DFT (LDA) gives wurtzite Zn0.67Mg0.33O with In on 4.17% of the cation sites and compensating vacancies on 2.08% of the cation sites (stress-free, one quasi-random Zn29Mg16In2O48 cell, lowest unconstrained path found for polarization reversal in 48 formula units) (remark: not checked against measurements) a polarization reversal barrier of 28.9 meV per formula unit.